Calculated properties

KNa2PuCl6 (R3)
functional: r²SCAN+rVV10
E_f: -2.3 eV atom⁻¹

CsNiHfS3 (Cmcm)
functional: r²SCAN
E_f: -1.4 eV atom⁻¹

Cs2RbGe2Cl7 (C2/m)
functional: r²SCAN+rVV10
E_f: -1.7 eV atom⁻¹

tetragonal MoPd5Ag2 (I4/mmm, no. 139)
functional: r²SCAN
E_f: -0.1 eV atom⁻¹

hexagonal Sc5MgSn3 (P6_3/mcm, no. 193)
functional: r²SCAN
E_f: -0.6 eV atom⁻¹

orthorhombic Y3CoZn2 (Pnma, no. 62)
functional: r²SCAN
E_f: -0.3 eV atom⁻¹

Rb3Pu2HfTe6 (C2/m)
functional: r²SCAN+rVV10
E_f: -1.3 eV atom⁻¹

CsCuPaTe3 (Cmcm)
functional: r²SCAN+rVV10
E_f: -1.0 eV atom⁻¹

orthorhombic SrPd4P2 (Cmmm, no. 65)
functional: r²SCAN
E_f: -0.8 eV atom⁻¹

Mn2FeGe5 (P-4n2)
functional: r²SCAN
E_f: 0.1 eV atom⁻¹

tetragonal Tl4TeBr2 (I-42d, no. 122)
functional: r²SCAN+rVV10
E_f: -0.7 eV atom⁻¹

monoclinic Pb3(BO3)2 (C2/m, no. 12)
functional: r²SCAN+rVV10
E_f: -1.9 eV atom⁻¹

tetragonal V3NiAu (I4mm, no. 107)
functional: r²SCAN
E_f: -0.1 eV atom⁻¹

La4Pt (I4/m)
functional: r²SCAN
E_f: -0.5 eV atom⁻¹

orthorhombic CsScCl4 (Pbcn, no. 60)
functional: r²SCAN+rVV10
E_f: -2.5 eV atom⁻¹

monoclinic NaInP2O7 (C2, no. 5)
functional: r²SCAN
E_f: -2.3 eV atom⁻¹